First-principles data

compound, symmetry, case, method, remark, result
cubic CNb, "Fm-3m, #225", "V in solid solution, chemical-potential range limited by precipitation of the pure elements or by vacancies forming spontaneously, without other compounds as competing phases", r²SCAN, this method missed its lab check; this route is in doubt, "equilibrium Ea for Nb-vacancy-assisted diffusion from the ground-state site, Nb-rich 7.53 eV; activation energy for Nb-vacancy-mediated diffusion at equilibrium under C-rich conditions, referenced to the most stable site 7.47 eV"
gas-phase ligand exchange MoO2(acac)2 + AlCl3 → MoO2(acac)Cl + Al(acac)Cl2, -, acac: acetylacetonate, PW6B95-D3(BJ)//ωB97X-D3(BJ), "not checked against measurements; part of the path wasn't followed, so the barrier may be higher", Δ‡H at 298 K referenced to the separated reactants (singlet reaction path) -99.3 kJ/mol
ZrSiO4, I41/amd, "F on O's site next to P on Si's site, charge -1, spin 1/2, about C1 symmetry, nucleus: Zr with 1 F at 2.10 Å and 7 O at 2.17 to 2.33 Å, 3.47 Å from the atom with the most spin", DD-PBE0 on HSE06 geometries, this charge is never the stable one, spin density integrated over the atom's Voronoi cell 0.251 electrons
surface-hydroxylated anatase TiO2(001) (4.7 OH_t/nm²), -, "surface O atom (bonded to Ti, and to Si of the adsorbate; accepting an H bond from O; 0.1 Å above the adsorbate-free surface's top heavy atom) beside the adsorbed product of the step O-H* + SiCl4 → O-SiCl3* + HCl, coverage = 0.78/nm2", r2SCAN+rVV10, the real surface's full reconstruction is left out; the product may have lower forms, d(O–Ti) 1.89 angstrom; O–Si bond length to the adsorbate 1.61 angstrom; H···A hydrogen-bond length (accepted from O) 1.69 angstrom